We ran r²SCAN on an O atom (bonded to 3 In and 1 Ga; 2.76 Å from the defect) at an O vacancy (charge +2; the missing O was bonded to 1 In, 1 Ga and 1 Zn; nearest metals Zn at 1.8 Å, Ga at 2.0 Å, In at 2.6 Å, In at 3.3 Å and In at 3.4 Å) in a-InGaZnO (In:Ga:Zn = 3:1:2) (remark: not checked against measurements; a learned potential made the glass; the structure isn't a minimum in HSE06; without the cell's charged background, about 0.2 eV higher per unit of positive charge; with the core hole its sign may differ) and found that its initial-state O 1s core-level shift (CLS) from the mean O binding energy in the defect-free film is 0.86 eV and its initial-state oxygen 1s core-electron binding energy minus that of the same atom without the defect is 0.16 eV.

When an O atom (bonded to 3 In and 1 Zn; 2.96 Å from the defect) at an O vacancy holding one H (charge -1; as H on metal; the missing O was bonded to 3 In and 1 Zn; nearest metals In at 2.2 Å, In at 2.2 Å, Zn at 2.3 Å, In at 2.3 Å and In at 3.1 Å) in In-Zn-O in the amorphous phase (In:Zn at. ratio 1:2) is calculated with r²SCAN (remark: not checked against measurements; a learned potential made the glass; it may ionize in a larger cell; metals trap two of the electrons, and in HSE06 such forms are almost never as stable as charge +1; without the cell's charged background, about 0.2 eV higher per unit of positive charge; with the core hole its sign may differ), the initial-state O 1s core-level shift (CLS) from the mean O binding energy in the defect-free film is 0.36 eV and the initial-state oxygen 1s core-electron binding energy minus that of the same atom without the defect is 0.08 eV.

When an O atom (neighbours Ga at 1.85 Å (which has 4 O), Zn at 1.93 Å (4 O), Zn at 2.03 Å (4 O)) in amorphous In-Ga-Zn oxide (In:Ga:Zn = 1:3:6) (defect-free, quenched sample 8) is calculated with r²SCAN (remark: not checked against measurements; a learned potential made the glass), the initial-state O 1s core-level shift (CLS) from the mean O binding energy in the defect-free film is -0.17 eV.

When an O atom (of a hydroxyl; neighbours Ga at 1.96 Å (which has 5 O), Zn at 2.06 Å (3 O); H at 0.969 Å; 0.97 Å from the defect) at interstitial H (charge -1; as a hydroxyl; nearest metals Zn at 2.5 Å, Ga at 2.5 Å, Ga at 2.6 Å, Zn at 2.9 Å and Ga at 3.1 Å) in a-InGaZnO (In:Ga:Zn = 1:2:1) is calculated with r²SCAN (remark: not checked against measurements; a learned potential made the glass; it may ionize in a larger cell; metals trap two of the electrons, and in HSE06 such forms are almost never as stable as charge +1; includes a lasting rearrangement of the glass; without the cell's charged background, about 0.2 eV higher per unit of positive charge; with the core hole its sign may differ), the initial-state O 1s core-level shift (CLS) from the mean O binding energy in the defect-free film is -0.30 eV and the initial-state oxygen 1s core-electron binding energy minus that of the same atom without the defect is -0.43 eV.

When an O atom (of a hydroxyl; neighbours Ga at 1.82 Å (which has 4 O), Ga at 1.85 Å (4 O); H at 1.089 Å; 1.09 Å from the defect) at an O vacancy with two H 2.7 and 4.2 Å away (charge +2; as one H on metal and a hydroxyl; the missing O was bonded to 3 Ga; the metals nearest to the vacant site are Ga at 2.0 Å, Ga at 2.1 Å, Ga at 2.4 Å, Ga at 2.8 Å and Ga at 3.4 Å) in amorphous Ga-Zn oxide (Ga:Zn = 5:1) is calculated with r²SCAN (remark: not checked against measurements; a learned potential made the glass; without the cell's charged background, about 0.2 eV higher per unit of positive charge; with the core hole its sign may differ), the initial-state O 1s core-level shift (CLS) from the mean O binding energy in the defect-free film is 0.48 eV and the initial-state oxygen 1s core-electron binding energy minus that of the same atom without the defect is 0.62 eV.

We ran r²SCAN on an O atom (bonded to 2 In and 1 Ga; to 2 In and 2 Ga without the defect; 3.26 Å from the defect) at an O vacancy (charge 0; the missing O was bonded to 2 In and 2 Zn; nearest metals In at 1.6 Å, In at 1.8 Å, Zn at 2.3 Å, Zn at 2.5 Å and Zn at 3.2 Å) in a-InGaZnO (In:Ga:Zn = 3:1:1) (remark: not checked against measurements; a learned potential made the glass; includes a lasting rearrangement of the glass; with the core hole its sign may differ) and found that its initial-state O 1s core-level shift (CLS) from the mean O binding energy in the defect-free film is -0.19 eV and its initial-state oxygen 1s core-electron binding energy minus that of the same atom without the defect is 0.17 eV.

When an O atom (neighbours Zn at 2.02 Å (which has 3 O), In at 2.16 Å (5 O), In at 2.20 Å (6 O), In at 2.24 Å (6 O); 3.2 Å from the defect) at interstitial H (charge -1; as H on metal; nearest metals Zn at 1.6 Å, Zn at 1.7 Å, In at 2.9 Å, In at 3.3 Å and Zn at 3.6 Å) in amorphous In-Zn oxide (In:Zn = 2:1) is calculated with r²SCAN (remark: not checked against measurements; a learned potential made the glass; usually not the lowest form at this charge; includes a lasting rearrangement of the glass; without the cell's charged background, about 0.2 eV higher per unit of positive charge; with the core hole its sign may differ), the initial-state O 1s core-level shift (CLS) from the mean O binding energy in the defect-free film is 0.26 eV and the initial-state oxygen 1s core-electron binding energy minus that of the same atom without the defect is 0.79 eV.

We ran r²SCAN on an O atom (bonded to 3 In and 1 Ga; 3.21 Å from the defect) at an O vacancy holding one H (charge +1; as H on metal; the missing O was bonded to 3 Ga; nearest metals Ga at 1.7 Å, Ga at 2.0 Å, Ga at 2.3 Å, Ga at 3.3 Å and In at 3.5 Å) in In-Ga-O in the amorphous phase (In:Ga at. ratio 1:1) (remark: not checked against measurements; a learned potential made the glass; without the cell's charged background, about 0.2 eV higher per unit of positive charge; with the core hole its sign may differ) and found that its initial-state O 1s core-level shift (CLS) from the mean O binding energy in the defect-free film is 0.65 eV and its initial-state oxygen 1s core-electron binding energy minus that of the same atom without the defect is 0.02 eV.